DFT results

r2SCAN+SOC run on PdNi3Ti2HfAs4 (Pm), free holes (remark: The undoped crystal's own electrons and holes change the coefficient by 10 μV/K or more up to 10²⁰ per cm³ at 300 K, up to 10²¹ at 600 K and up to 10²¹ at 900 K, and the second set's often at heavier doping and lower temperature too. Those values, of which some even have their sign reversed, hang on the overlap, and on giving electrons and holes the same relaxation time. r2SCAN can close a real gap. HSE06 gives these bands no gap) finished: (PF/τ)_max (300 K) = 4.8 ×10¹⁰ W/(m K² s), (PF/τ)_max (600 K) = 4.4 ×10¹⁰ W/(m K² s), (PF/τ)_max (900 K) = 2.0 ×10¹⁰ W/(m K² s)
HSE06+SOC run on MoV2O8 (C2/m), n-type conduction finished: (PF/τ)_max (300 K) = 6.0 ×10¹⁰ W/(m K² s), (PF/τ)_max (600 K) = 12 ×10¹⁰ W/(m K² s), (PF/τ)_max (900 K) = 17 ×10¹⁰ W/(m K² s)
r2SCAN+SOC run on Sc2Se3 (C2/m), free holes (remark: The undoped crystal's own electrons and holes change the coefficient by 10 μV/K or more up to 10¹⁸ per cm³ at 900 K, and the second set's often at heavier doping and lower temperature too. Those values hang on the gap, and on giving electrons and holes the same relaxation time. r2SCAN usually makes a gap too narrow. HSE06 gives these bands a gap of 1.24 eV) finished: (PF/τ)_max (300 K) = 5.0 ×10¹⁰ W/(m K² s), (PF/τ)_max (600 K) = 13 ×10¹⁰ W/(m K² s), (PF/τ)_max (900 K) = 24 ×10¹⁰ W/(m K² s)
HSE06+SOC run on Rb2PtF6 (P-3m1), holes (remark: The holes are so heavy that they may hop rather than move in bands, which the calculation assumes) finished: (PF/τ)_max (300 K) = 2.6 ×10¹⁰ W/(m K² s), (PF/τ)_max (600 K) = 1.5 ×10¹⁰ W/(m K² s), (PF/τ)_max (900 K) = 1.0 ×10¹⁰ W/(m K² s)
r2SCAN+SOC run on Ba2OsH6 (Fm-3m), electrons finished: (PF/τ)_max (300 K) = 35 ×10¹⁰ W/(m K² s), (PF/τ)_max (600 K) = 59 ×10¹⁰ W/(m K² s), (PF/τ)_max (900 K) = 77 ×10¹⁰ W/(m K² s)
r2SCAN+SOC run on Pb2O(CO3) (P212121), holes finished: (PF/τ)_max (300 K) = 5.9 ×10¹⁰ W/(m K² s), (PF/τ)_max (600 K) = 9.7 ×10¹⁰ W/(m K² s), (PF/τ)_max (900 K) = 11 ×10¹⁰ W/(m K² s)
r2SCAN+SOC run on BaHBr (P4/nmm), n-type conduction finished: (PF/τ)_max (300 K) = 3.2 ×10¹⁰ W/(m K² s), (PF/τ)_max (600 K) = 8.9 ×10¹⁰ W/(m K² s), (PF/τ)_max (900 K) = 16 ×10¹⁰ W/(m K² s)
r2SCAN+SOC run on ordered GaSb0.5P0.5 (P-4m2), n-type conduction (remark: The undoped crystal's own electrons and holes change the coefficient by 10 μV/K or more up to 10¹⁸ per cm³ at 600 K and up to 10¹⁹ at 900 K, and the second set's often at heavier doping and lower temperature too. Those values hang on the gap, and on giving electrons and holes the same relaxation time. r2SCAN usually makes a gap too narrow. HSE06 gives these bands a gap of 0.68 eV) finished: peak relaxation-time-normalized power factor at 300 K with S at least 100 μV K⁻¹ in absolute value = 4.3 ×10¹⁰ W/(m K² s), peak relaxation-time-normalized power factor at 600 K with S at least 100 μV K⁻¹ in absolute value = 15 ×10¹⁰ W/(m K² s)
HSE06+SOC run on RbTlO2 (R-3m), holes finished: (PF/τ)_max (300 K) = 45 ×10¹⁰ W/(m K² s), (PF/τ)_max (600 K) = 66 ×10¹⁰ W/(m K² s), (PF/τ)_max (900 K) = 70 ×10¹⁰ W/(m K² s)
HSE06+SOC run on Zn2MgTe3 (Cc), n-type conduction finished: (PF/τ)_max (300 K) = 8.0 ×10¹⁰ W/(m K² s), (PF/τ)_max (600 K) = 27 ×10¹⁰ W/(m K² s), (PF/τ)_max (900 K) = 54 ×10¹⁰ W/(m K² s)
r2SCAN+SOC run on naldrettite (Pd2Sb), n-type conduction (remark: The undoped crystal's own electrons and holes change the coefficient by 10 μV/K or more up to 10²¹ per cm³ at 300 K, up to 10²¹ at 600 K and up to 10²¹ at 900 K, and the second set's often at heavier doping and lower temperature too. Those values, of which some even have their sign reversed, hang on the overlap, and on giving electrons and holes the same relaxation time. HSE06 gives these bands no gap) finished: (PF/τ)_max (300 K) = 0.079 ×10¹⁰ W/(m K² s)
HSE06+SOC run on rutile PtO2 (P42/mnm), holes finished: peak relaxation-time-normalized power factor at 300 K with S at least 100 μV K⁻¹ in absolute value = 4.8 ×10¹⁰ W/(m K² s)
r2SCAN+SOC run on Na2S2O7 (P-1), n-type conduction finished: (PF/τ)_max (300 K) = 3.2 ×10¹⁰ W/(m K² s), (PF/τ)_max (600 K) = 8.7 ×10¹⁰ W/(m K² s), (PF/τ)_max (900 K) = 16 ×10¹⁰ W/(m K² s)
HSE06+SOC run on TaYO4 (P21/c), free holes finished: (PF/τ)_max (300 K) = 13 ×10¹⁰ W/(m K² s), (PF/τ)_max (600 K) = 24 ×10¹⁰ W/(m K² s), (PF/τ)_max (900 K) = 25 ×10¹⁰ W/(m K² s)
HSE06+SOC run on W2CuBiO8 (P-1), n-type conduction finished: (PF/τ)_max (300 K) = 12 ×10¹⁰ W/(m K² s), (PF/τ)_max (600 K) = 25 ×10¹⁰ W/(m K² s), (PF/τ)_max (900 K) = 31 ×10¹⁰ W/(m K² s)
HSE06 run on DyCuPb (P63mc), electrons finished: (PF/τ)_max (300 K) = 1.5 ×10¹⁰ W/(m K² s), (PF/τ)_max (600 K) = 6.0 ×10¹⁰ W/(m K² s), (PF/τ)_max (900 K) = 12 ×10¹⁰ W/(m K² s)